gaseous PO2F, name: fluorodioxophosphorus by binary-encounter-Bethe (BEB) theory on Hartree-Fock orbitals with an ωB97M-V threshold (remark: not checked against measurements) → total electron impact ionisation cross-section at 200 eV 5.09 Å², total electron impact ionisation cross-section at 500 eV 3.27 Å², total electron impact ionisation cross-section at 1000 eV 2.06 Å²
gaseous CH2FCF3, name: 1,1,1,2-tetrafluoroethane by binary-encounter-Bethe (BEB) theory on Hartree-Fock orbitals with an ωB97M-V threshold (remark: not checked against measurements; its ionization threshold is unsure) → total electron impact ionisation cross-section at 200 eV 6.70 Å², total electron impact ionisation cross-section at 500 eV 4.49 Å², total electron impact ionisation cross-section at 1000 eV 2.87 Å²